DD-RSH-CAM gives interstitial Pt in C [Fd-3m] a shortest Pt–C separation, defect charge +2 of 1.81 Å, a shortest Pt–C separation, defect charge +1 of 1.81 Å, a shortest Pt–C separation, defect charge 0 of 1.81 Å, a shortest Pt–C separation, defect charge -1 of 1.82 Å and a shortest Pt–C separation, defect charge -2 of 1.83 Å. HSE gives a Pt interstitial in 4H-carborundum a shortest Pt–C separation, defect charge +2 of 1.83 Å, a shortest Pt–C separation, defect charge +1 of 1.90 Å and a shortest Pt–C separation, defect charge 0 of 1.99 Å.